First-principles data

| Crystal | Space group | Case | Functional | Remark | Density of states within about 0.2 eV of the Fermi level [states/eV per atom] |
|---|---|---|---|---|---|
| Hf4AuSnN2 | P-6m2 | (11-20) surface, 4.8 Å film | DFT-PBEsol | - | 0.619 |
| RhAs | - | (100) film, about 11 Å thick, with P for the outermost As | DFT (LDA) | - | 0.587 |
| Al2Sn2Sr3 | #71 | (100) slab, 4.5 Å thin film | DFT-HSE06 | - | 1.090 |
| AgTi3 | #129 | (100) slab, 7.2 Å thin film | DFT-HSE06 | doubtful: the cells may differ in a second way, such as a distortion that only some of them made, so their differences needn't come from the stated change | 0.535 |